bare AlN(10-10), ordered monolayer of the amine C4H11N (R-NH2 → RNH2*, R = butyl)
functional: BEEF-vdW on rev-vdW-DF2 geometries
remark: this kind of calculation missed its lab check; at one density or more, protons moved, so the layer isn't quite the equation's product
packing density with the lowest energy per molecule (out of 2.59, 3.24 and 4.32): 2.59 molecules/nm²

reaction Ta((CH3)3CN)(N(CH3)2)2(NH2)* → Ta((CH3)3CN)(N(CH3)2)2(NH)* + H* on N-terminated ε-TaN(10-11)
functional: rev-vdW-DF2
remark: this method puts whole depositions too far uphill
reaction energy (each species adsorbed separately): -0.62 eV

AlSb, interstitial iron, charge +1, 3 unpaired electrons, no free-carrier scattering, 1e20 defects/cm³
functional: r2SCAN + T-matrix and Boltzmann transport
remark: this method missed its lab check on dopants that give free carriers; the defect's scattering is probably a little low; leaves out scattering by the defect's spin or reorientation
reduction of the lattice thermal conductivity at 300 K: 50 %
added thermal resistivity at 300 K: 16 m K/kW

As-site O near the Al2O3/In0.5Ga0.5As(001) interface with arsenic-terminated In0.5Ga0.5As, 7.3 Å into the In0.5Ga0.5As from interface 1, the upper As-terminated (001) face of In0.5Ga0.5As against Al2O3, at a site bonded to 2 Ga + 2 In
functional: DFT-HSE06
remark: one site in one model; one charge is only metastable; this method missed its lab check; includes rebonding
mass-weighted displacement ΔQ between the charge states (+1/-1): 14.9 amu^½ Å

Hf0.5Zr0.5O2:La,Ta (6.25 and 6.25 cat%, respectively) in the monoclinic P21/c phase, clamped to the polar phase's (001) plane at +2% biaxial strain, in its own lowest orientation, one quasi-random Hf14Zr14La2Ta2O64 cell
functional: HSE06 on r2SCAN+rVV10 geometries
remark: not checked against measurements
highest filled level relative to the polar Pca21 film's (aligned at the anions): 0.04 eV
lowest empty level relative to the polar Pca21 film's (aligned at the anions): -0.08 eV

TaSi2 (P6222), interstitial sulfur, another low site, S next to 4 Si and 3 Ta, host Si displaced off the lattice sites, 0.83 Å from the nearest ideal Si site
functional: DFT-r2SCAN
remark: rough, from a coarse k-mesh
relaxation volume: 17.1 Å³

the aqueous cleavage of the Ge-Ge bond of Ge(GeH3)(OH)2-GeH3 (a cluster model of germanium) by OH⁻, 4 further explicit waters, etchant at 1 mol/L, associative path
functional: LC-ωPBE-D3(BJ)/SMD//B3LYP-D4
remark: this method missed its lab check
Gibbs energy of the reactant complex relative to the separated reactants (25 °C): 5.1 kJ/mol
Gibbs energy of the first transition state relative to the separated reactants (Ge-O forms and H transfer, 25 °C): 32.6 kJ/mol
Gibbs energy of the first intermediate relative to the separated reactants (adduct, 25 °C): 32.5 kJ/mol
Gibbs energy of the second transition state relative to the separated reactants (Ge-Ge breaks, 25 °C): 75.7 kJ/mol
Gibbs energy of the second intermediate relative to the separated reactants (with the bond broken and a new group on the center, 25 °C): 64.3 kJ/mol
Gibbs energy of the third transition state relative to the separated reactants (H transfer, 25 °C): 78.6 kJ/mol

the aqueous cleavage of the Si-H bond of Si(SiH3)2F-H (a cluster model of silicon) by acid hydrolysis with H3O⁺, 3 further explicit waters, etchant at 1 mol/L, associative path
functional: r2SCAN-D4/SMD//B3LYP-D4
remark: this method missed its lab check; probably too high, as the hydronium must stay beside the bond
Gibbs energy of the reactant complex relative to the separated reactants (25 °C): 36.9 kJ/mol
Gibbs energy of the intermediate relative to the separated reactants (adduct, 25 °C): 65.2 kJ/mol
Gibbs energy of the second transition state relative to the separated reactants (Si-H breaks and 2 H transfers, 25 °C): 87.7 kJ/mol
Gibbs energy of the product complex relative to the separated reactants (25 °C): -40.9 kJ/mol